HSE06 predicts that Nb on Ge's site in diamond-cubic Ge (Fd-3m) (net spin 1 μB at charge 0 and 2 μB at charge -1) has a transition level above valence band (0/-1) of 0.15 eV and a transition level below conduction band (0/-1) of 0.64 eV.